TaTi$_{2}$Sn$_{2}$Se$_{10}$ (tantalum titanium tin selenide) in P3m1, trigonal, P$_{\mathrm{Se}}$ (site 9 of 10), 1 of 30 replaced by r2SCAN+D3(BJ) => substitutional energy 1.72 eV
C$_{6}$Si$_{5}$Sn in Pmm2, orthorhombic, Ga$_{\mathrm{Sn}}$, 1 of 6 replaced by r²SCAN => lattice parameter a 3.131 Å, b-axis length 9.489 Å, unit cell dimension c 4.469 Å, average nearest-neighbor distance at the 4-coordinate dopant site 2.034 Å, relative change in volume per atom -0.778 %